First-principles data

According to WC, CuO (Fm-3m) has a theoretical energy band gap of 0.00 eV.